the gas-phase reaction Hf(N(CH3)2)3Cp + cyclo[OSiH2OSiH2] → Hf(OSiH2OSiH2(cyclo[CHCHCHCHCH]))(N(CH3)2)3, second reactant: a molecular model of a siloxane ring of two Si; surface modeled: silica; PBE0-D3(BJ) on a saddle from the learned potential OrbMol-v2 (remark: not checked against measurements; DFT didn't confirm this saddle); relative electronic energy ΔE of the singlet TS (separated reactants as zero) 43.3 kJ/mol
SiO2 on Si(110), Si dangling bond (backed by three Si, a centre of the Pb family) with N in place of the Si near the interface, 0.8 Å into the Si from interface 2; HISS (remark: one site in one model; not checked against measurements); passivation reaction energy (negative if exothermic) exchanging atoms with N2 molecules and Si (Fermi level at mid-gap of Si) -1.51 eV
clean Al(111), ordered monolayer of the carboxylic acid C3H6O2 (R-COOH → RCOO* + ½ H2, R = ethyl), coverage 3.63 molecules nm⁻², 1 per surface cell; rev-vdW-DF2 (remark: not checked against measurements); work function of the bare surface 4.25 eV
the aqueous cleavage of the Zr-O bond of ZrF3-OSi(OH)3 (a cluster model of a silicate of Zr) by HF with H3O⁺, 3 further explicit waters, etchant at 1 mol/L, its parts already together, a path on which the metal first binds the new group; ωB97M-V/SMD//B3LYP-D4 (remark: this method missed its lab check; the metal has fewer neighbors than in many solids, so may react far more easily than its film; the metal may hold too few waters; ωB97M-V's barriers on metals are below measured ones; forms with a further bridge, which can be much lower, were left out); Gibbs free energy of activation ΔG‡ at 25 °C for the greatest climb from the reactants or any previously reached minimum 26.8 kJ/mol; base-10 logarithm of the per-bond Eyring rate in s⁻¹ at 25 °C and a pre-associated etchant concentration of 1 mol L⁻¹ 8.1
otherwise uncovered (110) surface of InP, reaction Al(CH3)2* → AlCH3* + CH3(g) (desorption of a radical) at a surface P atom, cell cross-section 1.47 nm² parallel to the surface; rev-vdW-DF2//r2SCAN+rVV10 (remark: not checked against measurements); desorption energy 2.78 eV
hydroxylated (101) face of α-cristobalite SiO<sub>2</sub> with 4.9 OH nm⁻² present as single silanols, band of the O-H stretch of hydrogen-bonded OH bonded to Hf and Si (mixed with the O-H stretch of hydrogen-bonded OH bonded to Si; one mode per cell) at the reacting site after the step O-HfI3* + H2O → O-HfI2(OH)* + HI (earlier: HfI4 binds at O-H and loses I as HI), cell covering 1.6 square nanometres; PBEsol (remark: not checked against measurements; the product may have lower forms); IR intensity per cell with the field normal to the surface 330 km/mol
tetragonal HfSiO<sub>4</sub> (I4<sub>1</sub>/amd, No. 141), pair made of a La substitutional on Hf and a Ti substitutional on Hf, charge +1, spin 1, about C1 symmetry, nucleus: Ti with 7 O at 1.91 to 2.10 Å, part of the defect, 3.03 Å from the atom with the most spin; r2SCAN on HSE06 geometries (remark: transition-metal guests' couplings missed their lab check; in a test radical the isotropic part was over 25% off the all-electron value); ⁴⁷Ti isotropic hyperfine coupling constant 0.15 MHz; dipolar hyperfine constant T for ⁴⁷Ti (A∥ = a<sub>iso</sub> + 2T) 0.02 MHz
NaTaO<sub>3</sub> in its perovskite form, (111)-oriented film under -2% biaxial strain, space group P21/c, pseudocubic setting with a ≤ b ≤ c; PBEsol on r2SCAN+rVV10 geometries (remark: this method missed its lab check); optical dielectric constant along the a axis 5.27; clamped-ion permittivity along the b axis 5.26; high-frequency dielectric constant along c 5.26
•N≡Ga3 dangling bond with an added F, near the interface of SiO<sub>2</sub> on polar-face GaN, 1.0 Å into the GaN from its (000-1) nitrogen-face interface with SiO<sub>2</sub> (interface 2); HSE06 (remark: one site in one model); net spin magnetic moment in charge state 0 0.00 μB; closest-neighbor bond length of the F atom, to N, charge state 0 1.426 Å; IAO charge on the fluorine atom (q = 0) -0.18 e
reaction SiH3CH3* → SiH2CH3* + H* on Si-terminated C54-TiSi2(111) precovered with 3.9 (Cp) per nm², 1.82 nm² of surface per periodic cell; optB88-vdW//rev-vdW-DF2 (remark: the same calculation in rev-vdW-DF2 missed its lab check on clean surfaces' barriers; the layer has a lower arrangement that the search missed; it binds differently on the clean surface; the clean surface's cell may differ in width; the clean surface's value is doubtful); coverage-induced shift of the transition-state energy from its clean-surface value, both relative to the gas phase 0.96 eV
h-BN (P63/mmc), C on B's site next to a vacancy of B, at the measured lattice, charge 0, spin 1, about Cs symmetry, nucleus: B with 3 N at 1.40 to 1.46 Å, 1.4 Å from the atom with the most spin; PBEsol on HSE06 geometries (remark: not fully relaxed); a<sub>iso</sub>(¹¹B) -2.13 MHz; dipolar hyperfine coupling T of ¹¹B (A∥ = a<sub>iso</sub> + 2T) 3.13 MHz; C<sub>Q</sub>(¹¹B) 3.23 MHz; Voronoi atomic spin population ρ 0.008 electrons
cleavage of the Sn–O bond of the tin silicate cluster model Sn(OH)<sub>3</sub>-OSi(OH)<sub>3</sub> by HF<sub>2</sub>⁻ in water, extra explicit waters: 3, etchant: 1 M, path: new group binds to the metal first; PBE0-D3(BJ)/SMD//B3LYP-D4 (remark: this method missed its lab check; includes the metal's uptake of water; the metal may hold too few waters; forms with a further bridge, which can be much lower, were left out); ΔG<sub>RC</sub> relative to isolated reactants (T = 25 °C) -49.4 kJ/mol; Gibbs free energy change from the free reactants to the second transition state (formation of the Sn–F bond and 2 hydrogen transfers) at 25 °C -26.9 kJ/mol; ΔG(IM2) relative to isolated reactants (bond unbroken, new metal-bound group other than H₂O, T = 25 °C) -67.3 kJ/mol; free energy of the third transition state (Sn-O bond breaking) with respect to the isolated reactants at 25 °C -47.6 kJ/mol
isolated Mn adatom on Cu(110) under 1.5% biaxial tensile strain; r2SCAN+rVV10; place-exchange energy with a surface atom -0.168 eV
the second intermediate in the aqueous cleavage of the Si-N bond of Si(NH2)F2-NHSiH3 (a cluster model of silicon nitride) by F⁻ with NH4⁺, 3 further explicit waters, etchant at 1 mol/L, its parts already together, associative path; at this point: adduct; ωB97M-V/SMD//B3LYP-D4; Si–N(leaving group) Wiberg bond index 0.80; net atomic charge of the silicon centre from intrinsic atomic orbitals 1.96 e; partial charge on the leaving nitrogen from intrinsic atomic orbital analysis -1.19 e
hydroxylated MgO(111), with 13.1 bridging OH per nm², after replacing 1.1 OH per nm² by F, reaction OH(surface) + 1/2 F2(g) → F(surface) + 1/2 O2(g) + 1/2 H2(g), 0.92 nm² cell; rev-vdW-DF2//r2SCAN+rVV10 (remark: not checked against measurements); average ΔE of reaction over the coverage range from zero to the present coverage -1.20 eV
bilayer of α-In2Se3-type In2Te3 (fourfold side down) in AbBcA CaAbC stacking, site order: bottom to top, uppercase = anion; r2SCAN+rVV10 (remark: rough, as the gap is nearly or fully closed; a layer's own planes slip at some shifts, so it may keep its form only by symmetry); vertical separation between the closest atomic planes of neighboring layers 3.366 Å; in-plane rigid-layer mode frequency 10.0 cm⁻¹; rigid-layer LBM frequency 18.3 cm⁻¹
ZrO<sub>2</sub> in the centrosymmetric orthorhombic Pbcn structure with lanthanum substituting for 6.25% of the cations and chlorine for 3.12% of the anions, no applied stress, one SQS realization with cell contents Zr<sub>30</sub>La<sub>2</sub>O<sub>62</sub>Cl<sub>2</sub>; r2SCAN+rVV10 (remark: not checked against measurements); short lattice constant of the pseudocubic cell 5.117 Å; intermediate-length cell edge in the pseudocubic setting 5.223 Å; longest pseudocubic lattice constant 5.502 Å
hexagonal La<sub>2</sub>O<sub>3</sub>, pair made of a Hf substitutional on La and an Y substitutional on La, charge 0, spin 1/2, about C1 symmetry, nucleus: Y with 5 O at 2.22 to 2.43 Å, part of the defect, 3.58 Å from the atom with the most spin; HSE06 (remark: the isotropic part lacks core polarization); yttrium-89 principal hyperfine coupling closest to zero 0.78 MHz; ⁸⁹Y principal hyperfine coupling constant (intermediate in magnitude) 1.03 MHz; yttrium-89 principal hyperfine coupling of greatest magnitude -2.73 MHz
trigonal V<sub>2</sub>N (P-31m, No. 162), Ca substitutional on vanadium, rich limits from the elemental reference phases or the onset of spontaneous vacancy formation, neglecting secondary compound phases; RPBE on r2SCAN geometries (remark: not checked against measurements); heat of solution of bulk calcium at the V-rich limit 3.10 eV; heat of solution of bulk calcium at the N-rich limit 1.82 eV
(0001)-oriented α-Al<sub>2</sub>O<sub>3</sub> with its surface hydroxylated to 15.3 bridging OH per nm², Al atom (in C4H10AlO; bonded to O and C, and to 2 O of the surface) of the adsorbed product of the step O-AlEt2* + H2O2 → O-AlEt(OEt)* + H2O (earlier: AlEt3 monomer binds at O-H and loses Et as C2H6), surface coverage 0.73 nm⁻²; r2SCAN ΔSCF on r2SCAN+rVV10 geometries (remark: its lab check passed, but had no case like this; the product may have lower forms); Al 2p3/2 binding energy shift relative to the substrate peak -0.12 eV; initial-state contribution to the Al 2p3/2 core-level shift relative to the substrate peak -0.38 eV; final-state term of ΔE<sub>B</sub>(Al 2p3/2) relative to the substrate peak 0.26 eV
otherwise hydrogen-terminated Si(001) 2x1 surface, reaction GeH3SiH3(g) → GeH3* + SiH3* (dissociative adsorption) at neighbouring atoms of two dimers in one row (bare Si and bare Si), cell cross-section 2.36 nm² parallel to the surface; r2SCAN+rVV10 (remark: this method missed its lab check on barriers; other bonds change too; the product isn't quite the equation's); E<sub>a</sub>,rev 1.16 eV
interstitial N atom just below the stepped (10-15) surface of ruthenium, 1.0 × 10¹⁴ N atoms/cm², most stable position down to a depth of 2.15 Å; BEEF-vdW on rescaled rev-vdW-DF2 geometries (remark: the same calculation in rev-vdW-DF2 missed its lab check on pure metals); formation energy of absorbed N from gas-phase NH<sub>3</sub> with 3/2 H<sub>2</sub>(g) as by-product (negative means exothermic) 1.30 eV; ΔE vs. N(ads) 1.60 eV
NiSi (Pnma), Al-Al pair (Al on Si's site), MnP type structure, 96-site supercell, 3.28 Å apart, on lattice sites 3.33 Å apart, sharing 2 host neighbours; r2SCAN; excess relaxation volume of the pair over the two separated defects combined 0.1 Å³; greatest distance moved by a host atom 0.15 Å; Bader charge on Al (lower of 2 distinct values) 1.91 e; Bader charge on Al (higher of 2 distinct values) 1.92 e; nearest-neighbor Al–Ni distance (smaller of 2 distinct values) 2.36 Å; longer of the 2 distinct Al–Ni nearest-neighbour distances 2.37 Å
the reaction Hf(N(CH3)2)(NH2)(Cp)* → Hf(HN(CH3)2)Cp(NH)* on Hf/N-terminated HfN(100); r2SCAN+rVV10//rev-vdW-DF2 (remark: the same calculation in rev-vdW-DF2 missed its lab check); reaction barrier measured from the adsorbed reactant 2.15 eV
wurtzite GaN (P6<sub>3</sub>mc, No. 186), pair made of a Mg substitutional on Ga and a Mg substitutional on Ga, charge -1, spin 1/2, about Cs symmetry, nucleus: Mg with 4 N at 2.00 to 2.14 Å, part of the defect, 2.14 Å from the atom with the most spin; HSE06; e²qQ/h for ²⁵Mg 14.5 MHz; quadrupolar asymmetry parameter η<sub>Q</sub> 0.23; Voronoi atomic spin population ρ 0.018 electrons; site-projected net spin of s character (PAW sphere) -0.002 electrons; integrated p spin density inside the atomic PAW sphere 0.005 electrons; d contribution to the site's PAW-sphere spin magnetisation 0.004 electrons
amorphous oxide of In and Ga in the atomic ratio 1:2, Ga atom (bonded to 4 O; 2.62 Å from the defect) at an O vacancy holding two H (charge 0; as two H on metals; the missing O was bonded to 3 Ga; nearest metals Ga at 1.9 Å, Ga at 2.3 Å, Ga at 2.7 Å, Ga at 3.0 Å and Ga at 3.3 Å); LAK on r2SCAN geometries (remark: such values missed their lab check; a learned potential made the glass; includes a lasting rearrangement of the glass; the sign means little, as η is near 1); ⁷¹Ga QCC (C_Q) -18.9 MHz
amorphous oxide of Ga and Zn in the atomic ratio 1:5, O atom (bonded to 3 Zn; to 1 Ga and 3 Zn without the defect; 1.99 Å from the defect) at an O vacancy (charge +2; the missing O was bonded to 1 Ga and 2 Zn; nearest metals Zn at 1.8 Å, Zn at 1.8 Å, Ga at 2.9 Å, Zn at 3.1 Å and Zn at 3.5 Å); r2SCAN (remark: such values missed their lab check; a learned potential made the glass); ¹⁷O C_Q 3.74 MHz; η<sub>Q</sub> 0.04
one H atom on free-standing graphene with a six-atom hole (one ring) whose 6 rim atoms each carry one H; rev-vdW-DF2 on r2SCAN+rVV10 geometries (remark: barely checked against measurements); binding energy at the most stable site (relative to the free atom, positive if bound) 2.04 eV; ΔE relative to ½ H<sub>2</sub>, deepest site 0.38 eV; energy relative to an adatom on the pristine sheet, at its deepest site -1.09 eV
2×1-reconstructed clean Ge(001), neutral Te atom on Ge's site, cell cross-section 1.28 nm² parallel to the surface; RPBE//r2SCAN+rVV10 (remark: r2SCAN+rVV10 missed its lab check; includes a rearrangement of the surface; may include the trapping of the dopant's carrier); segregation energy from the ninth to the top atomic layer, negative if favourable -2.93 eV
GaAs(110) + 1.5 Br/nm² (adsorbed on the bare surface), reaction 1/2 Br2(g) → Br(surface), simulation cell with a 1.35 nm² cross-section parallel to the surface; rev-vdW-DF2//r2SCAN+rVV10 (remark: r2SCAN+rVV10 missed its lab check on metals); average ΔE of reaction over the coverage range from zero to the present coverage -1.33 eV
aqueous conversion of [Cu(C8H4O4)(H2O)5] (octahedral, doublet, ligand bound by 1 carboxyl O) to [Cu(C8H4O4)(H2O)2] (square planar, doublet, ligand bound by 2 carboxyl O), balanced by liquid water; ligand, in any protonation state: phthalate; LC-ωPBE-D3(BJ)/SMD//B3LYP-D4 with no outer waters (remark: not checked against measurements); standard-state Gibbs free energy change (25 °C) -23.6 kJ/mol
wurtzite AlN (P63mc), Be on Al's site next to Sc on Al's site, charge 0, spin 1/2, about C1 symmetry, nucleus: N with 3 Al at 1.88 to 1.89 Å, with the most spin; DD-PBE0 on HSE06 geometries; isotropic ¹⁴N hfcc 22.3 MHz; ¹⁴N anisotropic hyperfine constant b (A∥ = a + 2b) 35.5 MHz; C<sub>Q</sub>(¹⁴N) 5.68 MHz; Voronoi atomic spin population ρ 0.768 electrons